Calculated properties

DFT-PBE run on ordered WGe₀.₆Si₁.₄ (Fmm2), +2.25% biaxial strain in the (001) plane, other dimensions held finished: density of states within about 0.4 eV of the Fermi level = 0.183 states/eV per atom, energy relative to the unstrained cell = 20.80 meV/atom, mean in-plane stress, positive in tension = 10.03 GPa
DFT-PBE run on InGaAl2Sb4 (P-4m2) (remark: doubtful: the gap is so narrow that the bands may be inverted) finished: hole mass (harmonic mean over directions) = 0.057 m_e